Formula & Case & Method & Remark & Initial-state O 1s binding-energy shift (relative to its element's mean in the defect-free film) [eV] & Initial-state O 1s binding-energy shift (relative to the same atom without the defect) [eV] \\
\hline
low-density amorphous InGaZnO$_{4}$ (5.53 g/cm³) & O atom (bonded to 1 In, 1 Ga and 1 Zn; 3.01 Å from the defect) at an O vacancy holding two H (charge 0; as two H on metals; the missing O was bonded to 1 In and 2 Ga; nearest metals Ga at 1.6 Å, In at 2.2 Å, Ga at 2.5 Å, Zn at 2.9 Å and Ga at 3.6 Å) & r2SCAN meta-GGA & not checked against measurements; a learned potential made the glass; with the core hole its sign may differ & -0.07 & 0.26 \\